First-principles data

At the DFT-PBEsol level, the fcc Rh(111) / ~10 Å melt-quenched Ta2N / fcc Rh(111) junction (the lowest in energy of 3 small samples, listed from the bottom up, close-packed rows parallel, the two leads aligned) (remark: the same calculation in r2SCAN missed its lab check; a learned potential made the glass; the film has at least partly crystallized) shows a rigid work of separation at the weakest rigid cut of 3.84 J/m^2, a relaxed work of separation at the weakest rigid cut of 3.57 J/m^2, a rigid W_sep between the lower Rh and the Ta2N of 6.43 J/m^2 and a rigid work of separation between the Ta2N and the upper Rh of 6.69 J/m^2.
According to DFT-r2SCAN, (0001) cleavage of ZnGaInO4 (space group #160) (cation-ordered R3m structure, cut between atomic planes 1.96 Å apart, with O outermost on one side and Ga and O on the other) (remark: not checked against measurements; may depend on the slab's thickness) has a rigid W_sep (both faces together, unrelaxed) of 4.36 J/m^2 and an unrelaxed cleavage energy per broken bond of 2.59 eV.
According to r²SCAN+rVV10 on r²SCAN geometries, (100) cleavage of BeTe (space group #216) (cut between atomic planes 1.42 Å apart, with Be outermost on one side and Te on the other) (remark: not checked against measurements; may depend on the slab's thickness) has a rigid W_sep (both faces together, unrelaxed) of 3.88 J/m^2.